Simulation summary

At the scalar-relativistic LDA level, an isolated pair of neutral Mg and Y atoms (lowest electronic state found, relative to the separate atoms) (remark: not checked against measurements) shows an interaction potential at an internuclear distance of 0.5 Å of 967.2 eV, an interaction potential at an internuclear distance of 0.6 Å of 546.0 eV, an interaction potential at an internuclear distance of 0.7 Å of 322.7 eV, an interaction potential at an internuclear distance of 0.8 Å of 204.3 eV, an interaction potential at an internuclear distance of 0.9 Å of 137.4 eV and an interaction potential at an internuclear distance of 1 Å of 95.77 eV. According to scalar-relativistic PBE0, a neutral Li atom interacting with a neutral Sr atom in vacuum (lowest electronic state found, relative to the separate atoms) (remark: not checked against measurements) has an interaction potential at an internuclear distance of 0.1 Å of 7939.2 eV, an interaction potential at an internuclear distance of 0.125 Å of 5503.2 eV, an interaction potential at an internuclear distance of 0.15 Å of 3984.2 eV, an interaction potential at an internuclear distance of 0.2 Å of 2298.4 eV, an interaction potential at an internuclear distance of 0.25 Å of 1470.9 eV and an interaction potential at an internuclear distance of 0.3 Å of 1016.5 eV. According to scalar-relativistic MP2, a neutral Sc atom interacting with a neutral Pb atom in vacuum (lowest electronic state found, relative to the separate atoms) (remark: not checked against measurements; lacks spin-orbit coupling, which matters here) has an interaction potential at an internuclear distance of 1.6 Å of 18.01 eV, an interaction potential at an internuclear distance of 1.8 Å of 7.329 eV, an interaction potential at an internuclear distance of 2 Å of 2.401 eV, an interaction potential at an internuclear distance of 2.2 Å of 0.680 eV, an interaction potential at an internuclear distance of 2.4 Å of -0.397 eV and an interaction potential at an internuclear distance of 2.6 Å of -0.997 eV. According to scalar-relativistic LDA, a neutral Rb atom interacting with a neutral I atom in vacuum (lowest electronic state found, relative to the separate atoms) (remark: not checked against measurements) has an interaction potential at an internuclear distance of 0.7 Å of 982.9 eV, an interaction potential at an internuclear distance of 0.8 Å of 597.4 eV, an interaction potential at an internuclear distance of 0.9 Å of 378.5 eV, an interaction potential at an internuclear distance of 1 Å of 250.9 eV, an interaction potential at an internuclear distance of 1.1 Å of 171.8 eV and an interaction potential at an internuclear distance of 1.2 Å of 119.8 eV. According to scalar-relativistic ωB97M-V, a neutral Ge atom interacting with a neutral Sb atom in vacuum (lowest electronic state found, relative to the separate atoms) (remark: not checked against measurements) has an interaction potential at an internuclear distance of 0.3 Å of 9839.2 eV, an interaction potential at an internuclear distance of 0.35 Å of 6635.2 eV, an interaction potential at an internuclear distance of 0.4 Å of 4689.3 eV, an interaction potential at an internuclear distance of 0.45 Å of 3311.6 eV, an interaction potential at an internuclear distance of 0.5 Å of 2369.1 eV and an interaction potential at an internuclear distance of 0.6 Å of 1315.8 eV. At the scalar-relativistic PBE0 level, a neutral H atom interacting with a neutral Se atom in vacuum (lowest electronic state found, relative to the separate atoms) (remark: not checked against measurements) shows an interaction potential at an internuclear distance of 0.05 Å of 6614.9 eV, an interaction potential at an internuclear distance of 0.07 Å of 4147.8 eV, an interaction potential at an internuclear distance of 0.1 Å of 2435.9 eV, an interaction potential at an internuclear distance of 0.125 Å of 1702.1 eV, an interaction potential at an internuclear distance of 0.15 Å of 1241.6 eV and an interaction potential at an internuclear distance of 0.2 Å of 712.5 eV. According to scalar-relativistic LDA, an isolated pair of neutral Al and Ru atoms (lowest electronic state found, relative to the separate atoms) (remark: not checked against measurements) has an interaction potential at an internuclear distance of 0.2 Å of 10414.0 eV, an interaction potential at an internuclear distance of 0.25 Å of 6378.7 eV, an interaction potential at an internuclear distance of 0.3 Å of 4168.2 eV, an interaction potential at an internuclear distance of 0.35 Å of 2884.0 eV, an interaction potential at an internuclear distance of 0.4 Å of 2072.5 eV and an interaction potential at an internuclear distance of 0.45 Å of 1493.3 eV. At the scalar-relativistic CCSD(T) level, an isolated pair of neutral Be and Hg atoms (lowest electronic state found, relative to the separate atoms) (remark: not checked against measurements) shows an interaction potential at an internuclear distance of 0.15 Å of 9239.6 eV, an interaction potential at an internuclear distance of 0.2 Å of 5121.6 eV, an interaction potential at an internuclear distance of 0.3 Å of 2090.7 eV, an interaction potential at an internuclear distance of 0.35 Å of 1431.4 eV, an interaction potential at an internuclear distance of 0.4 Å of 1005.1 eV and an interaction potential at an internuclear distance of 0.45 Å of 724.5 eV. According to scalar-relativistic PBE0, a neutral As atom interacting with a neutral I atom in vacuum (lowest electronic state found, relative to the separate atoms) (remark: not checked against measurements) has an interaction potential at an internuclear distance of 1.3 Å of 60.06 eV, an interaction potential at an internuclear distance of 1.4 Å of 40.16 eV, an interaction potential at an internuclear distance of 1.5 Å of 26.34 eV, an interaction potential at an internuclear distance of 1.6 Å of 16.73 eV, an interaction potential at an internuclear distance of 1.8 Å of 5.527 eV and an interaction potential at an internuclear distance of 2 Å of 0.404 eV. At the scalar-relativistic Hartree-Fock level, a pair of neutral Sr atoms in vacuum (lowest electronic state found, relative to the separate atoms) (remark: not checked against measurements) shows an interaction potential at an internuclear distance of 1.3 Å of 75.76 eV, an interaction potential at an internuclear distance of 1.4 Å of 54.96 eV, an interaction potential at an internuclear distance of 1.5 Å of 40.40 eV, an interaction potential at an internuclear distance of 1.6 Å of 30.21 eV, an interaction potential at an internuclear distance of 1.8 Å of 17.49 eV and an interaction potential at an internuclear distance of 2 Å of 10.55 eV. According to scalar-relativistic PBE0, an isolated pair of neutral He and Na atoms (lowest electronic state found, relative to the separate atoms) (remark: not checked against measurements) has an interaction potential at an internuclear distance of 0.25 Å of 359.9 eV, an interaction potential at an internuclear distance of 0.3 Å of 243.1 eV, an interaction potential at an internuclear distance of 0.35 Å of 173.2 eV, an interaction potential at an internuclear distance of 0.4 Å of 129.6 eV, an interaction potential at an internuclear distance of 0.45 Å of 101.4 eV and an interaction potential at an internuclear distance of 0.5 Å of 81.96 eV. At the scalar-relativistic r²SCAN level, an isolated pair of neutral Sr and Nb atoms (lowest electronic state found, relative to the separate atoms) (remark: not checked against measurements) shows an interaction potential at an internuclear distance of 0.7 Å of 770.3 eV, an interaction potential at an internuclear distance of 0.8 Å of 485.8 eV, an interaction potential at an internuclear distance of 0.9 Å of 312.0 eV, an interaction potential at an internuclear distance of 1 Å of 201.5 eV, an interaction potential at an internuclear distance of 1.1 Å of 131.7 eV and an interaction potential at an internuclear distance of 1.2 Å of 86.07 eV. According to scalar-relativistic MP2, a neutral K atom interacting with a neutral Te atom in vacuum (lowest electronic state found, relative to the separate atoms) (remark: not checked against measurements) has an interaction potential at an internuclear distance of 1.2 Å of 84.53 eV, an interaction potential at an internuclear distance of 1.3 Å of 57.77 eV, an interaction potential at an internuclear distance of 1.4 Å of 39.57 eV, an interaction potential at an internuclear distance of 1.5 Å of 27.31 eV, an interaction potential at an internuclear distance of 1.6 Å of 19.05 eV and an interaction potential at an internuclear distance of 1.8 Å of 9.277 eV. At the scalar-relativistic Hartree-Fock level, a neutral F atom interacting with a neutral Se atom in vacuum (lowest electronic state found, relative to the separate atoms) (remark: not checked against measurements) shows an interaction potential at an internuclear distance of 0.15 Å of 10199.3 eV, an interaction potential at an internuclear distance of 0.2 Å of 5880.7 eV, an interaction potential at an internuclear distance of 0.25 Å of 3783.3 eV, an interaction potential at an internuclear distance of 0.3 Å of 2495.1 eV, an interaction potential at an internuclear distance of 0.35 Å of 1693.4 eV and an interaction potential at an internuclear distance of 0.4 Å of 1184.5 eV. According to scalar-relativistic LDA, a neutral O atom interacting with a neutral Mg atom in vacuum (lowest electronic state found, relative to the separate atoms) (remark: not checked against measurements) has an interaction potential at an internuclear distance of 0.07 Å of 12388.6 eV, an interaction potential at an internuclear distance of 0.1 Å of 7341.7 eV, an interaction potential at an internuclear distance of 0.125 Å of 5149.7 eV, an interaction potential at an internuclear distance of 0.15 Å of 3798.8 eV, an interaction potential at an internuclear distance of 0.2 Å of 2295.6 eV and an interaction potential at an internuclear distance of 0.25 Å of 1501.8 eV. According to scalar-relativistic PBE0, a neutral Ge atom interacting with a neutral Xe atom in vacuum (lowest electronic state found, relative to the separate atoms) (remark: not checked against measurements) has an interaction potential at an internuclear distance of 0.3 Å of 10207.3 eV, an interaction potential at an internuclear distance of 0.35 Å of 6914.7 eV, an interaction potential at an internuclear distance of 0.4 Å of 4851.5 eV, an interaction potential at an internuclear distance of 0.45 Å of 3412.7 eV, an interaction potential at an internuclear distance of 0.5 Å of 2467.1 eV and an interaction potential at an internuclear distance of 0.6 Å of 1393.8 eV.